First-principles data

We ran r²SCAN on Ge2N2O (Cmc21, #36) (+1% uniaxial strain along [010]) and found that its calculated smallest direct gap is 3.491 eV.